According to r²SCAN+rVV10, wurtzite-type Al0.67Sc0.33N with lanthanum substituted on 16.7% of the cation sites ((0001)-oriented film at +2% epitaxial strain, biaxial, one Al24Sc16La8N48 special quasirandom structure, uniform switching through the hexagonal layered (h-BN-type) phase) (remark: this method missed its lab check; real films switch at far lower fields) has an Ec,int from the path's maximum slope, forward direction of 18.6 MV/cm and an intrinsic Ec from the steepest slope of the path (backward) of 20.5 MV/cm. According to r²SCAN-D4//ωB97X-D3(BJ), the electron-induced dipolar dissociation of gaseous GaH(NH2)2 into GaH(NH2)⁺ and NH2⁻ (remark: not checked against measurements) has a 0 K thermochemical threshold energy of 10.05 eV. At the r2SCAN level, one impact of a neutral 6.8 eV Xe atom on pristine Pt(111) (incident at 30° from the normal, on a line that passes 0.61 Å from Pt at the top and 0.42 Å from Pt 2.3 Å below the top, slab at 0 K, at the moment of the greatest force on the projectile) (remark: not checked against measurements; one trajectory, not a mean) shows a potential energy U, with U = 0 for the slab at rest and the projectile infinitely far away of 4.39 eV. At the r²SCAN+rVV10 level, Ce-doped polar orthorhombic HfO2 (Pca2₁) with Ce on 9.38% of cation sites (zero external stress, one special quasi-random Hf29Ce3O64 cell, domain-wall-free switching with interchange of the spacer and polar layers) (remark: not checked against measurements; another path to the same state is lower) shows an activation barrier for ferroelectric switching of 78.8 meV per formula unit. At the PBEsol level, wurtzite GaN with Sc on 16.7% of the cation sites (stress-free, one quasi-random Ga40Sc8N48 cell) (remark: not checked against measurements) shows a basal-plane static dielectric constant at fixed strain of 10.70 and a static k value along c at fixed strain of 12.37. At the CCSD(T)//PBE0-D3(BJ) level, the gas-phase reaction YCp2(SH) → YCp2 + SH (remark: not checked against measurements; the program warned about an electronic state) shows a bond dissociation enthalpy (BDE) at 298 K of 416.4 kJ/mol. According to transition-state theory on rev-vdW-DF2//r²SCAN+rVV10, the reaction N-H* + PCl3 → N-PCl2* + HCl on amorphous Si2N2O with 1.7 NH2, 3.4 OH and 3.4 NH per nm² (1.18 nm² cell, gas at 10 Pa) (remark: not checked against measurements; its edge-sharing tetrahedra may be unusually reactive; one patch of a glass that a learned potential made; the adsorbed by-product has given its proton to another atom; the slab has a lower form) has a kB T² d ln k_des/dT for the gaseous product at 250 °C of 0.59 eV and a log10 of the desorption rate constant of the gaseous product in s⁻¹ at 250 °C of 10.8. At the r²SCAN+rVV10 level, a self-standing CeO2(110) film of 8 cationic layers derived from the bulk Fm-3m fluorite structure (1 H2O adsorbed on each surface per 42 Å² cell) (remark: not checked against measurements; sensitive to the arrangement of H) shows an effective coordination number in cation layer 1, counted from the surface with the higher vacuum level of 6.0, an effective coordination number in cation layer 2, counted from the surface with the higher vacuum level of 7.8, an effective coordination number in cation layer 3, counted from the surface with the higher vacuum level of 8.0, an effective coordination number in cation layer 4, counted from the surface with the higher vacuum level of 8.0, an effective coordination number in cation layer 5, counted from the surface with the higher vacuum level of 8.0 and an effective coordination number in cation layer 6, counted from the surface with the higher vacuum level of 8.0. According to r²SCAN+rVV10, B on the Al site at the 180° domain boundary on the (21-30) plane in wurtzite AlN (kinked IDB* (one kink per 2½ cells) advancing by kink motion, +2% biaxial strain in the plane normal to the polar axis, defect charge 0, wall area per defect 82 Å²) has a minimum B bond length at the lowest-energy domain-wall site of 1.62 Å, a Bader charge of B at its most stable site at the domain wall of 2.17 e, a shortest boron bond in the energetically preferred domain of 1.63 Å and an AIM charge of B (Bader partitioning) in the domain of lowest energy of 2.16 e. At the r²SCAN+rVV10 on rev-vdW-DF2 geometries level, an ordered monolayer of the amine C12H27N (R-NH2 → RNH2*, R = dodecyl) on clean molybdenum (110) surface (molecules packed at 4.77 per nm², 1 to a cell) (remark: not checked against measurements) shows a monolayer formation energy per molecule from the uncoated substrate and the vapor (negative values favorable) of -2.01 eV and a WF of the uncoated surface of 4.76 eV. At the r2SCAN level, layered hexagonal GaN with Si donors on 12.5% of the cation sublattice and compensating metal-site vacancies on 4.17% of it, flat layers imposed (cell and ions relaxed to zero stress, single Ga40Si6N48 SQS cell) (remark: not checked against measurements) shows an a-axis length of 3.254 Å and a unit-cell dimension along the c axis of 4.762 Å. At the r²SCAN + Boltzmann transport with electron-phonon scattering level, PtPb [P63/mmc] (remark: this method missed its lab check on Hall coefficients for a constant mean free path) shows an ordinary Hall effect (OHE) coefficient in a weak a-axis magnetic field at 295 K (negative for electrons) of -0.361 ×10⁻¹⁰ m³/C, a low-field ordinary RH (295 K, H ∥ c) of -0.340 ×10⁻¹⁰ m³/C, an orientationally averaged weak-field ordinary Hall coefficient at 295 K of -0.354 ×10⁻¹⁰ m³/C and a 295 K Hall mobility calculated from directional means (phonon scattering only) of 2.2 cm²/(V s). According to PBE0-D3(BJ)//ωB97X-D3(BJ), the gas-phase dissociative ionization e⁻ + Fe(CO)3(SMe2) → Fe(CO)2(SMe2)⁺ + CO + 2 e⁻ (remark: not checked against measurements; a ground state's spin is unsure) has a 0 K thermochemical threshold energy of 7.55 eV. At the r²SCAN + transition-state theory with r²SCAN vibrations level, YSi [Cmcm] (Si excess of 0.2 at.%) (remark: this method missed its lab check on diffusion in compounds; a lower path may exist) shows an Ea(Df.u., ∥ c, 300 °C) for net transport of whole formula units, non-tracer of 2.63 eV, a common logarithm of the c-axis net-transport diffusivity (not the tracer value) of whole formula units in cm²/s at 100 °C of -37.8, a common logarithm of the c-axis net-transport diffusivity (not the tracer value) of whole formula units in cm²/s at 300 °C of -25.4, a common logarithm of the c-axis net-transport diffusivity (not the tracer value) of whole formula units in cm²/s at 400 °C of -22.0, a pre-exponential factor of the net-transport (non-tracer) diffusion coefficient of whole formula units along the c axis of 0.005 cm²/s and a ΔV* of the net-transport diffusivity of whole formula units (not tracer), along c of 0.17 atomic volumes. According to ωB97M-V//ωB97X-D3(BJ), the gas-phase dissociative electron attachment e⁻ + GeMe3(vinyl) → GeMe2(vinyl) + CH3⁻ (remark: not checked against measurements) has a 0 K thermochemical threshold energy of 3.33 eV. According to rev-vdW-DF2, the NO-covered N-terminated ε-TaN(10-11) surface (supercell area of 1.12 nm²) (remark: the surface itself rearranges) has a work function at an adsorbate density of 5.4 nm⁻² of 6.11 eV and a layer-averaged Bader charge of the adsorbates at a surface density of 5.4 nm⁻² of -1.41 e. At the transition-state theory on HSE06-D3(BJ)//r²SCAN+rVV10 level, the reaction O-[C3H9Si]* + Hf(NMe2)4 → O-Hf(NMe2)3* + [C3H9Si]NMe2 (Hf(NMe2)4 = tetrakis(dimethylamido)hafnium) at a full inhibitor layer of hexamethyldisilazane (bound by SiMe3(NHSiMe3) + H* → SiC3H9* + SiC3H11N; 2.5 per nm²), less one molecule per cell, on a-HfO2 with a surface OH coverage of 6.7 per nm² (surface cell area 1.19 nm², p = 10 Pa) (remark: not checked against measurements; from a constrained structure, not a true saddle; one patch of a glass that a learned potential made; other bonds change too; with estimated vibrations) shows a log10(net TOF / s⁻¹) at 150 °C, without competing reactions of -7.7, a log10(net TOF / s⁻¹) at 250 °C, without competing reactions of -7.7 and a log10(net TOF / s⁻¹) at 350 °C, without competing reactions of -7.7. At the HSE06-D3(BJ)//r²SCAN+rVV10 level, the etch step (*O)Si(OH)3 + HCOOH(g) → *OH + Si(OCHO)(OH)3(g) (HCOOH breaking the last Si-O back bond; once the site has reacted with 1 H2O) on α-quartz SiO2(0001) with 9.7 geminal silanols per nm² (1.44 nm² cell) (remark: not checked against measurements) shows an E_ads before reaction (negative = bound) of -0.77 eV, an energy change of reaction, separated reactants to products after desorption of 0.95 eV, a reaction energy to the adsorbed products, referenced to the separated reactants, excluding desorption of -0.22 eV and an E_des of the gaseous product of 1.17 eV. At the r²SCAN on HSE06 geometries level, Se on Si's site next to a vacancy of Si in diamond cubic Si [Fd-3m] (charge 0, spin 1, about C3v symmetry, nucleus: Si with 3 Si at 2.35 to 2.37 Å, with the most spin, mean of 3 alike) (remark: the ground state is unsure; the isotropic part lacks core polarization) shows a Fermi-contact hyperfine coupling a for silicon-29 of -242 MHz and an anisotropic HF interaction constant b for ²⁹Si (defined by A∥ = a + 2b) of -17.8 MHz. At the r2SCAN level, PtAg3 [Pm-3m] (remark: not checked against measurements) shows a λe-ph of 0.124, a transport EPC constant λtr of 0.117 and an Allen-Dynes logarithmic average phonon frequency of 11.6 meV. At the harmonic transition-state theory on optB88-vdW//rev-vdW-DF2 level, AlI3* + CuI* → AlI4* + Cu* on θ-CuAl2(001) (Al termination) (remark: the same calculation in rev-vdW-DF2 missed its lab check on barriers; an adsorbate has partly split; the surface itself rearranges; further bonds break past the saddle) shows a lg(k_rev/s⁻¹) at 300 °C, site-normalised, unit coverages of 6.0. According to ωB97M-V//ωB97X-D3(BJ), the CF3CF2CF2CF2CF2CF2 + F⁺ + 2e⁻ channel in the electron ionization of gas-phase C6F14 (parent molecule: perfluorohexane) has a 0 K thermochemical threshold energy of 22.74 eV. According to ωB97X-D3(BJ), gaseous MoClI (name: chloroiodomolybdenum) has a harmonic frequency ω_1 (of 3 modes, lowest first) of 57 cm⁻¹, a harmonic frequency ω_2 (of 3 modes, lowest first) of 242 cm⁻¹ and a harmonic frequency ω_3 (of 3 modes, lowest first) of 410 cm⁻¹. According to DD-PBE0 on HSE06 geometries, a C–H defect pair (C_Si–H_i) in 4H-SiC (4H polytype, charge 0, spin 1/2, on the hexagonal site of Si, about Cs symmetry, nucleus: C with 1 H at 1.09 Å and 3 Si at 1.85 Å, 2.74 Å from the atom with the most spin) has an isotropic HFCC for ¹³C of 44.0 MHz, an axial component b of the carbon-13 hyperfine tensor (A∥ = a + 2b) of 5.75 MHz and a net spin within the atom's Voronoi cell of 0.047 electrons.